Simulation summary

When WS2 on PdSe2 is calculated with HSE06 with r2SCAN's spin-orbit shift, the computed band gap of PdSe₂ is 2.252 eV and the computed band gap of WS₂ is 2.044 eV. When the 2D heterostructure BiOBr/WSi₂N₄ is calculated with HSE06 with r2SCAN's spin-orbit shift, the computed band gap of WSi₂N₄ is 2.730 eV and the computed band gap of BiOBr is 3.083 eV. When the 2D heterostructure PtSTe/ZrS₂ is calculated with HSE06 with r2SCAN's spin-orbit shift (remark: unreliable, as it has next to no gap), the computed band gap of ZrS₂ is 1.981 eV and the computed band gap of PtSTe is 1.230 eV. When the 2D heterostructure MoSTe/WSe₂ is calculated with HSE06 with r2SCAN's spin-orbit shift, the computed band gap of WSe₂ is 1.720 eV and the computed band gap of MoSTe is 1.490 eV. When the 2D heterostructure PtS₂/Mo₀.₇₅W₀.₂₅S₂ is calculated with HSE06 with r2SCAN's spin-orbit shift, the computed band gap of Mo₀.₇₅W₀.₂₅S₂ is 2.064 eV and the computed band gap of PtS₂ is 2.621 eV. We ran HSE06 with r2SCAN's spin-orbit shift on MgAl2Se4 on GeS and found that its computed band gap of GeS is 2.380 eV and its computed band gap of MgAl₂Se₄ is 2.101 eV. When the 2D heterostructure Mo₀.₇₅W₀.₂₅S₂/PtSe₂ is calculated with HSE06 with r2SCAN's spin-orbit shift, the computed band gap of PtSe₂ is 1.741 eV and the computed band gap of Mo₀.₇₅W₀.₂₅S₂ is 2.064 eV. When the 2D heterostructure GeSe/InSe is calculated with HSE06 with r2SCAN's spin-orbit shift, the computed band gap of InSe is 2.388 eV and the computed band gap of GeSe is 1.819 eV. When the 2D heterostructure MoSeS/HfSeS is calculated with HSE06 with r2SCAN's spin-orbit shift, the computed band gap of HfSeS is 1.411 eV and the computed band gap of MoSeS is 1.938 eV. When PtSTe on phosphorene is calculated with HSE06 with r2SCAN's spin-orbit shift, the computed band gap of phosphorene is 1.554 eV and the computed band gap of PtSTe is 1.230 eV. We ran HSE06 with r2SCAN's spin-orbit shift on the 2D heterostructure ZrSe₃/WSi₂N₄ and found that its computed band gap of WSi₂N₄ is 2.730 eV and its computed band gap of ZrSe₃ is 1.222 eV. We ran HSE06 with r2SCAN's spin-orbit shift on MoO3 on WSi2N4 (remark: unreliable, as it has next to no gap) and found that its computed band gap of WSi₂N₄ is 2.730 eV and its computed band gap of MoO₃ is 3.037 eV. When the 2D heterostructure PtSTe/WSi₂N₄ is calculated with HSE06 with r2SCAN's spin-orbit shift, the computed band gap of WSi₂N₄ is 2.730 eV and the computed band gap of PtSTe is 1.230 eV. We ran HSE06 with r2SCAN's spin-orbit shift on the 2D heterostructure GaSe/MoSi₂N₄ and found that its computed band gap of MoSi₂N₄ is 2.396 eV and its computed band gap of GaSe is 2.983 eV. When PtTe2 on MoS2 is calculated with HSE06 with r2SCAN's spin-orbit shift, the computed band gap of MoS₂ is 2.074 eV and the computed band gap of PtTe₂ is 0.646 eV. We ran HSE06 with r2SCAN's spin-orbit shift on WTeS on In2Se3-oct and found that its computed band gap of In₂Se₃-oct is 1.504 eV and its computed band gap of WTeS is 1.649 eV. We ran HSE06 with r2SCAN's spin-orbit shift on MoTeS on HgI2 and found that its computed band gap of HgI₂ is 2.560 eV and its computed band gap of MoTeS is 1.490 eV. We ran HSE06 with r2SCAN's spin-orbit shift on the 2D heterostructure antimonene/InSe and found that its computed band gap of InSe is 2.388 eV and its computed band gap of antimonene is 1.466 eV. We ran HSE06 with r2SCAN's spin-orbit shift on the 2D heterostructure SnS/In2Se3-down and found that its computed band gap of In₂Se₃-down is 1.504 eV and its computed band gap of SnS is 2.126 eV. When the 2D heterostructure Mo₀.₇₅W₀.₂₅S₂/MoS₂ is calculated with HSE06 with r2SCAN's spin-orbit shift, the computed band gap of MoS₂ is 2.074 eV and the computed band gap of Mo₀.₇₅W₀.₂₅S₂ is 2.064 eV. We ran HSE06 with r2SCAN's spin-orbit shift on the 2D heterostructure Mo₀.₅W₀.₅S₂/HfS₂ and found that its computed band gap of HfS₂ is 2.007 eV and its computed band gap of Mo₀.₅W₀.₅S₂ is 2.051 eV. When WSi2N4 on antimonene is calculated with HSE06 with r2SCAN's spin-orbit shift, the computed band gap of antimonene is 1.466 eV and the computed band gap of WSi₂N₄ is 2.730 eV. When the 2D heterostructure PtS₂/MoSi₂N₄ is calculated with HSE06 with r2SCAN's spin-orbit shift, the computed band gap of MoSi₂N₄ is 2.396 eV and the computed band gap of PtS₂ is 2.621 eV. We ran HSE06 with r2SCAN's spin-orbit shift on SnSe on GaSe and found that its computed band gap of GaSe is 2.983 eV and its computed band gap of SnSe is 1.510 eV. We ran HSE06 with r2SCAN's spin-orbit shift on the 2D heterostructure PtS₂/MoSTe and found that its computed band gap of MoSTe is 1.490 eV and its computed band gap of PtS₂ is 2.621 eV. We ran HSE06 with r2SCAN's spin-orbit shift on PtSeS on WSeS and found that its computed band gap of WSeS is 1.904 eV and its computed band gap of PtSeS is 2.111 eV. When PtSSe on SiH is calculated with HSE06 with r2SCAN's spin-orbit shift, the computed band gap of SiH is 2.907 eV and the computed band gap of PtSSe is 2.111 eV. When GaS on In2Se3-oct is calculated with HSE06 with r2SCAN's spin-orbit shift, the computed band gap of In₂Se₃-oct is 1.504 eV and the computed band gap of GaS is 3.297 eV. When the 2D heterostructure ZrSSe/ZrSe₂ is calculated with HSE06 with r2SCAN's spin-orbit shift, the computed band gap of ZrSe₂ is 1.075 eV and the computed band gap of ZrSSe is 1.376 eV. When HfNBr on In2Se3-tet is calculated with HSE06 with r2SCAN's spin-orbit shift, the computed band gap of In₂Se₃-tet is 1.504 eV and the computed band gap of HfNBr is 2.972 eV. We ran HSE06 with r2SCAN's spin-orbit shift on the 2D heterostructure WTe₂/Mo₀.₂₅W₀.₇₅Se₂ and found that its computed band gap of Mo₀.₂₅W₀.₇₅Se₂ is 1.741 eV and its computed band gap of WTe₂ is 1.139 eV. We ran HSE06 with r2SCAN's spin-orbit shift on the 2D heterostructure PtSTe/Mo₀.₂₅W₀.₇₅S₂ and found that its computed band gap of Mo₀.₂₅W₀.₇₅S₂ is 2.048 eV and its computed band gap of PtSTe is 1.230 eV.